DFT results

According to DFT-r2SCAN, PbFCl-type barium hydride chloride has a relative permittivity ε<sub>r</sub> (electronic contribution, averaged over directions) of 3.390, a directionally averaged long-wavelength refractive index of 1.841 and a Δn (n<sub>e</sub> − n<sub>o</sub>) of -0.013.

At the r2SCAN+D3(BJ)-ATM level, Sr<sub>4</sub>Sb<sub>2</sub>O in I4mm (biaxially strained by -1.2% in the (001) plane) shows a relative permittivity ε<sub>r</sub> (electronic contribution, averaged over directions) of 7.185 and a directionally averaged long-wavelength refractive index of 2.680.

At the DFT-PBEsol level, Mg<sub>4</sub>GeTe<sub>3</sub>S<sub>2</sub> in Cm (same cell size and shape as Mg<sub>4</sub>GeSe<sub>3</sub>S<sub>2</sub>) (remark: doubtful) shows a relative permittivity ε<sub>r</sub> (electronic contribution, averaged over directions) of 18.80 and a directionally averaged long-wavelength refractive index of 4.336.

At the DFT-PBEsol level, Au<sub>3</sub>VTe<sub>4</sub> in P-43m (remark: doubtful) shows a relative permittivity ε<sub>r</sub> (electronic contribution, averaged over directions) of 13.32 and a directionally averaged long-wavelength refractive index of 3.650.

At the DFT-PBEsol level, K<sub>4</sub>ZnSb<sub>2</sub> in R-3m (biaxially strained by -1% in the (10-10) plane) (remark: doubtful) shows a relative permittivity ε<sub>r</sub> (electronic contribution, averaged over directions) of 5.308 and a directionally averaged long-wavelength refractive index of 2.304.

According to DFT-PBEsol, Ag<sub>3</sub>AuSe<sub>2</sub> in R-3c (same cell size and shape as Na<sub>3</sub>AuSe<sub>2</sub>) (remark: doubtful) has a relative permittivity ε<sub>r</sub> (electronic contribution, averaged over directions) of 11.03 and a directionally averaged long-wavelength refractive index of 3.321.

At the DFT-r2SCAN level, Al2Te3 in Cm shows a relative permittivity ε<sub>r</sub> (electronic contribution, averaged over directions) of 6.884 and a directionally averaged long-wavelength refractive index of 2.624.

At the r2SCAN+D3(BJ)-ATM level, Mg5S3SeTe in Imm2 shows a relative permittivity ε<sub>r</sub> (electronic contribution, averaged over directions) of 4.170 and a directionally averaged long-wavelength refractive index of 2.042.

According to DFT-r2SCAN, La<sub>4</sub>S<sub>4</sub>TeSe in C2/m has a relative permittivity ε<sub>r</sub> (electronic contribution, averaged over directions) of 5.367 and a directionally averaged long-wavelength refractive index of 2.317.

At the DFT-PBEsol level, Pb<sub>4</sub>CaTe<sub>5</sub> in I4/mmm (remark: doubtful) shows a relative permittivity ε<sub>r</sub> (electronic contribution, averaged over directions) of 23.04 and a directionally averaged long-wavelength refractive index of 4.800.

At the DFT-PBEsol level, Ca<sub>3</sub>Al<sub>2</sub>Te<sub>6</sub> in R3 (remark: doubtful) shows a relative permittivity ε<sub>r</sub> (electronic contribution, averaged over directions) of 7.410 and a directionally averaged long-wavelength refractive index of 2.722.

According to DFT-PBEsol, K<sub>2</sub>TeBr<sub>3</sub>Cl<sub>3</sub> in Cm has a relative permittivity ε<sub>r</sub> (electronic contribution, averaged over directions) of 3.808 and a directionally averaged long-wavelength refractive index of 1.951.

At the DFT-PBEsol level, Na<sub>2</sub>Mg<sub>2</sub>SbAs in P4mm (superlattice, 1/1 stacking) (remark: doubtful) shows a relative permittivity ε<sub>r</sub> (electronic contribution, averaged over directions) of 9.441 and a directionally averaged long-wavelength refractive index of 3.073.

At the DFT-PBEsol level, Cs2Au2Te5Se in C2 (remark: doubtful) shows a relative permittivity ε<sub>r</sub> (electronic contribution, averaged over directions) of 15.00 and a directionally averaged long-wavelength refractive index of 3.873.

According to DFT (LDA), LiHfNO in Pmmn has a relative permittivity ε<sub>r</sub> (electronic contribution, averaged over directions) of 6.148 and a directionally averaged long-wavelength refractive index of 2.479.

According to DFT-PBEsol, Rb2KAu3Bi2 in R-3m (at 1 GPa) (remark: doubtful) has a relative permittivity ε<sub>r</sub> (electronic contribution, averaged over directions) of 12.73 and a directionally averaged long-wavelength refractive index of 3.568.